Computed values

With r2SCAN with a full core hole, we obtain for an O atom (neighbours In at 2.04 Å (which has 5 O), In at 2.14 Å (5 O), In at 2.17 Å (6 O)) in amorphous In-Ga-Zn oxide (In:Ga:Zn = 10:1:1) (defect-free, quenched sample 4, 1 eV broadening, energy scale calibrated to ZnO's measured peak) (remark: such values missed their lab check; a learned potential made the glass) an onset of the O K-edge absorption (where the cross-section reaches 0.25 Mb) of 530.88 eV, a centroid of the O K-edge absorption (over 528 to 548 eV) of 538.39 eV, a peak energy of the O K-edge absorption (1st of 3 peaks) of 532.4 eV, a peak energy of the O K-edge absorption (2nd of 3 peaks) of 540.6 eV and a peak energy of the O K-edge absorption (3rd of 3 peaks) of 547.1 eV. With transition-state theory with Eckart tunneling on ωB97M-V//ωB97X-D3(BJ), we obtain for the gas-phase addition WO2Cl2 + CH4 → W(CH3O)(OH)Cl2 (remark: not checked against measurements; needs a change of spin, so may be far slower; may be far slower at low pressure; a path in another spin may be far faster; strong spin-orbit coupling is left out) a log10 of the reaction probability per collision (100 °C, singlet path, high-pressure limit) of -58.3, a log10 of the reaction probability per collision (200 °C, singlet path, high-pressure limit) of -46.8, a log10 of the reaction probability per collision (300 °C, singlet path, high-pressure limit) of -39.2 and a log10 of the reaction probability per collision (400 °C, singlet path, high-pressure limit) of -33.9. With ωB97M-V//ωB97X-D3(BJ), we obtain for the gas-phase reaction SiFClBrI⁻ → SiClBrI + F⁻ (remark: not checked against measurements) a dissociation energy at 0 K of 4.32 eV. Calculations on CH2OH on CO/Rh(111) at a precoverage of 9.9 CO/nm² (slab area 1.01 × 10⁻¹⁴ cm² per cell) with r2SCAN+rVV10//rev-vdW-DF2 (remark: the same calculation in rev-vdW-DF2 missed its lab check on clean surfaces; the slab's lower magnetic state isn't used) yield a formation energy (against CH4(g), H2O(g) and H2(g)) of 1.28 eV and a change in adsorption energy from the clean surface (positive if weaker) of 0.40 eV. With DFT-LDA, we obtain for 3-layer MoSe2 with AbA BcB AbA stacking (stacking order: bottom → top, anions: uppercase, doping: symmetric dual gate, carrier temperature: 300 K, geometry: fixed) (remark: not checked against measurements; rough if the carriers fill a light pocket) a Fermi level minus the valence band maximum with 3×10¹³ holes per cm² of -68 meV, a Fermi level minus the valence band maximum with 1×10¹³ holes per cm² of -9 meV, a Fermi level minus the valence band maximum with 0.3×10¹³ holes per cm² of 31 meV, a Fermi level minus the conduction band minimum with 0.3×10¹³ electrons per cm² of -68 meV, a Fermi level minus the conduction band minimum with 1×10¹³ electrons per cm² of -34 meV and a Fermi level minus the conduction band minimum with 3×10¹³ electrons per cm² of 1 meV. With LC-ωPBE-D3(BJ)/SMD//B3LYP-D4, we obtain for the reaction of OH⁻ with the SiGe oxide model cluster Ge(OH)3-OSiH3 in water that breaks the Ge–O bond (with 3 extra explicit water molecules and 1 M etchant, via an associative route other than the lowest route identified) (remark: this method missed its lab check) a Gibbs energy barrier at 25 °C (largest rise from the reactants or any minimum reached first) of 36.4 kJ/mol. Calculations on gaseous Fe(CO)3(NH3)⁺ (quartet, cation of: amminetricarbonyliron) with ωB97X-D3(BJ) (remark: a ground state's spin is unsure) yield a Fe-C distance (center to ligand) of 2.005 Å, a Fe-N distance of 2.115 Å, a C-Fe-C angle of 109 degrees and a C-Fe-N angle of 110 degrees. With r2SCAN meta-GGA, we obtain for the polar Pca2₁ phase of HfO2 with 3.12 cat.% Gd and F on 1.56% of anion sites (fully relaxed, one Hf31GdO63F SQS, uniform shift-across (SA) switching path through Pbcm, O passing through the cation planes) (remark: not checked against measurements) a switching barrier of 176.5 meV per formula unit, an energy of the reversed state relative to the start, with the dopants left in place of -0.1 meV per formula unit and a spontaneous polarization (half the charge switched along c) of 68.2 μC/cm². With transition-state theory on rev-vdW-DF2//r2SCAN+rVV10, we obtain for MoCl5 adsorbed on a full inhibitor layer of benzenethiol (bound by PhSH → C6H5S* + ½ H2; 2.8 per nm²), less one molecule per cell, on clean TiN (100) facet (1.78 nm² periodic slab, gas held at 10 Pa) (remark: not checked against measurements; the inhibitors move aside, over an unknown barrier; with estimated vibrations) a log10 of the equilibrium fractional coverage by the intact molecule, ignoring reactions (400 °C) of 0.0. Calculations on the N_Si defect in beta-trisilicon tetranitride (most stable configuration of each charge state) with HSE06 hybrid DFT (remark: not checked against measurements) yield a change in formation energy at a hydrostatic volume change of -1.5% (charge +1, Fermi level at the valence band top) of -279 meV, a change in formation energy at a hydrostatic volume change of +1.5% (charge +1, Fermi level at the valence band top) of 266 meV, a change in formation energy at -2% biaxial strain in the (001) plane (charge +1, Fermi level at the valence band top) of -592 meV, a change in formation energy at +2% biaxial strain in the (001) plane (charge +1, Fermi level at the valence band top) of 496 meV, a change in formation energy at -1% strain under uniaxial stress along [100] in the most favourable orientation (charge +1, Fermi level at the valence band top) of -97 meV and a change in formation energy at +1% strain under uniaxial stress along [100] in the most favourable orientation (charge +1, Fermi level at the valence band top) of 60 meV. Calculations on one additional Zn atom in a low-density amorphous SiO2 network (EF halfway between the valence and conduction band edges) with DD-PBE0 on r2SCAN geometries (remark: not checked against measurements; the glass is a bond-switching model; no lower charge was tried) yield a most stable charge state of 0.00 e. Calculations on the gas-phase reaction Hf(CH3)2Cp2 + SiF(OH)(OSiH3)2 → Hf(OSiF(OSiH3)2)(CH3)Cp2 + CH4 (second reactant: a molecular model of a silanol beside a fluoride; surface modeled: silica) with transition-state theory with Eckart tunneling on PW6B95-D3(BJ)//ωB97X-D3(BJ) (remark: not checked against measurements; overstated, as the saddle lies below the reactants) yield a log10 of the rate constant in cm³ molecule⁻¹ s⁻¹ (100 °C, high-pressure limit) of -18.0, a log10 of the rate constant in cm³ molecule⁻¹ s⁻¹ (200 °C, high-pressure limit) of -18.1, a log10 of the rate constant in cm³ molecule⁻¹ s⁻¹ (300 °C, high-pressure limit) of -18.1 and a log10 of the rate constant in cm³ molecule⁻¹ s⁻¹ (400 °C, high-pressure limit) of -18.2. Calculations on a rutile cell of 8 TiO2 formula units in which 1 Al and 1 Sb occupy Ti sites (most stable configuration found, fully relaxed cell, orthorhombic Imm2) with r2SCAN+rVV10 (remark: not checked against measurements) yield a largest displacement of O from its ideal site of 0.06 Å. With RPBE//rev-vdW-DF2, we obtain for the β-Mo2N(001) surface reaction MoO(OH)N(ad) + H(ad) → MoON(ad) + H2O(ad) (Mo/N termination) (remark: this method puts whole depositions too far uphill) a reaction energy (each species adsorbed separately) of 1.44 eV. Calculations on the gas-phase ion-pair formation e⁻ + ScCl3(C2H4) → ScCl3⁻ + C2H4⁺ + e⁻ with CCSD(T)//ωB97X-D3(BJ) (remark: not checked against measurements) yield a thermochemical threshold energy at 0 K of 9.60 eV. Calculations on the gas-phase dissociation n-C4F9⁺ → n-C3F7⁺ + CF2 (parent molecule: nonafluorobutyl radical) with ωB97M-V//ωB97X-D3(BJ) (remark: not checked against measurements) yield a dissociation energy at 0 K of 2.34 eV. With rev-vdW-DF2, we obtain for a layer of atomic H on the Co/Si-terminated CoSi(100) surface (10.3 hydrogen atoms per square nanometer) (remark: this method missed its lab check on pure metals; the clean slab may be magnetic; metastable, as a structure with two adatoms bonded lies lower) a mean adsorption energy per H atom (H taken from gaseous ½ H2, negative if exothermic) of -0.26 eV. Calculations on an isolated pair of neutral Be and I atoms (lowest electronic state found, head-on collision, by centre-of-mass energy) with scalar-relativistic ωB97M-V (remark: not checked against measurements) yield a distance of closest approach (at 1000 eV) of 0.3783 Å and a distance of closest approach (at 3000 eV) of 0.2352 Å. Calculations on the Sn_Ge defect in alpha-germanium(II) telluride (No. 160) (under the most favourable growth conditions for the dopant, Δμ_Sn = -0.55 eV and Δμ_Ge = 0 eV relative to the elemental phases) with r2SCAN+rVV10 with HSE06 band edges (remark: not checked against measurements) yield a formation energy with Fermi level at valence band top (charge 0) of 0.21 eV and a formation energy with Fermi level in mid gap of 0.21 eV. Calculations on a single gas-phase pair of neutral Cu and Sn atoms (for the lowest-energy unrestricted determinant found) with scalar-relativistic LDA (remark: unlike r2SCAN's) yield a net number of unpaired spins (1.5 Å apart) of 1. Calculations on I transfer to the surface, SiI3OC(CH3)(CHC(CH3)(O))* → SiI2OC(CH3)(CHC(CH3)(O))* + I*, on Ni/Si-terminated NiSi(111) with harmonic transition-state theory on optB88-vdW//rev-vdW-DF2 (remark: the same calculation in rev-vdW-DF2 missed its lab check on barriers; the barrier may be too low, as DFT didn't follow the whole path) yield a log10 of the backward rate constant in s⁻¹ (300 °C, per site at unit coverages) of -2.1 and a log10 of the reaction probability per collision from the gas (300 °C) of 0.0. Calculations on the surface reaction Al(C2H5)3Cl_ads + Cu_ads → Al(C2H5)2Cl_ads + Cu(C2H5)_ads on Al-terminated θ-CuAl2(001) with harmonic transition-state theory on RPBE//rev-vdW-DF2 (remark: the path may rise further; only an estimate, as no saddle converged) yield a log10 of the backward rate constant in s⁻¹ (300 °C, per site at unit coverages) of 4.0. Calculations on an isolated pair of neutral V and Br atoms (lowest electronic state found) with scalar-relativistic r2SCAN yield a highest occupied orbital energy (0.25 Å apart) of -2.47 eV, a highest occupied orbital energy (0.3 Å apart) of -3.15 eV, a highest occupied orbital energy (0.35 Å apart) of -3.35 eV, a highest occupied orbital energy (0.4 Å apart) of -4.28 eV, a highest occupied orbital energy (0.45 Å apart) of -4.23 eV and a highest occupied orbital energy (0.5 Å apart) of -4.13 eV. With RPBE-D3//r2SCAN+rVV10, we obtain for EtCOOH adsorbed on amorphous SiO2 with 2.1 OSiMe3 and 2.1 OH per nm² (intact molecule, surface coverage 0.69 nm^-2) (remark: not checked against measurements; distant slab atoms move, so it may depend on the cell's size; one small patch, and a learned potential made the glass; the surface is metastable, as it has a lower form; at best metastable, as a reacted form is lower in r2SCAN+rVV10) an adsorption energy (negative if bound) of -0.63 eV.